compound	space group	system	theory	remark	result	measured
CaTi2O5	Pbam	Ni at the Ti position, site 4h at 0.12 0.64 0.5	r²SCAN with HSE06 band edges	further charges may be stable	acceptor level (0/-1) above Ev 1.25 eV; acceptor level (0/-1) below Ec 3.04 eV; double acceptor level (-1/-2) above Ev 2.66 eV; double acceptor level (-1/-2) below Ec 1.63 eV	-
θ-Al2O3	C2/m	Ga on Al's site next to Ga on Al's site	PBE0	-	binding energy Eb (Ga_Al^0 + Ga_Al^0 ⇌ (Ga_Al–Ga_Al)^0, positive means attraction) 0.00 eV	-
tetragonal BaTiO3	P4mm	Al on Ti's site	r²SCAN with HSE06 band edges	By its imaginary polar vibration the perfect crystal would distort at 0 K, and these numbers are for the undistorted form	unpaired-electron count n_unp at a net charge of +1 0.00; unpaired-electron count n_unp at a net charge of 0 1; unpaired-electron count n_unp at a net charge of -1 0.00	-
Li2Y5In9	P4/nmm	neutral Li vacancy, site 4f at 0.75 0.25 0.4, Li-rich	DFT (r2SCAN)	-	ΔEf without atomic relaxation 0.92 eV	-
α-magnesium antimonide	-	(01-11) face, Sb termination above Mg, from the bulk band edges	r²SCAN+rVV10	-	E_vac − E_CBM 4.57 eV	Mg3Sb2 (P-3m1): electron affinity 3 eV
β-Ga2O3	C2/m	Li on Ga's site next to S on O's site	PBE0	Li_Ga–S_O(+6) may not be converged; Li_Ga–S_O(+4) has rearranged away from the named sites	transition level (+6/+4) above Ev 0.86 eV	-
indium titanate	Pnma	Al at the Ti position	r²SCAN with HSE06 band edges	further charges may be stable	unpaired-electron count n_unp at a net charge of +2 1; unpaired-electron count n_unp at a net charge of 0 1; unpaired-electron count n_unp at a net charge of -1 0.00	-
cubic perovskite BaFeO3	-	-	r²SCAN+U	-	formation energy -2.16 eV/atom	-
kotoite-type cobalt orthoborate	-	-	r²SCAN+U	-	computed smallest direct band-gap energy Eg,dir 3.35 eV	-
zinc-blende beryllium sulphide	-	Be vacancy	r²SCAN with HSE06 band edges	-	unpaired-electron count n_unp at a net charge of -1 1; unpaired-electron count n_unp at a net charge of -2 0.00	-
ZnVO3	Cmcm	(110) surface, ending in Zn over 3 O, from the bulk band edges	r²SCAN+U	-	E_vac − E_CBM 3.01 eV	-
KF·2H2O	Pmc21	F antisite on the O site, site 2b at 0.5 0.21 0.6, in the growth that favours it most	r²SCAN+rVV10 with HSE06 band edges	-	midgap formation energy 1.49 eV	-
(TixAl1−x)2O3 (x = 0.25)	P-1	random-alloy phase	hybrid DFT (HSE06)	-	computed band gap Eg 2.39 eV	-
magnesium orthogermanate	Pnma	Mg antisite on the Ge site	r²SCAN with HSE06 band edges	further charges may be stable	ZPL position for electron capture by a center of charge -1 2.26 eV; E_rel (e⁻ capture at q = -1) 1.23 eV; mean phonon energy ħω for electron capture at q = -1 60 meV; lower bound on the Huang–Rhys factor S for electron capture in charge state -1 20.3; classical energy barrier to non-radiative electron capture by the defect in charge state -1 0.22 eV; luminescence band maximum for radiative capture of an electron by the defect with charge -1 1.04 eV	-
Na2Pd3O4	Immm	(011) surface, ending in Pd over O	DFT (r2SCAN)	-	E_surf 1.17 J m-2	-
NaBa4Sb3O12	Im-3m	(310) face, O (out of 3 O) termination above O, from the bulk band edges	DFT (r2SCAN)	-	IP 5.55 eV	-